## ZrSrN2 (R-3m)
HSEsol results
magnetic moment: 0.00 μB/atom

## cubic lithium bismuthide (Fm-3m)
r2SCAN+rVV10 results
density: 5.13 g/cm³
energy above competing phases: -72 meV/atom
experimental value: density 5.03 g/cm³ (X-ray density)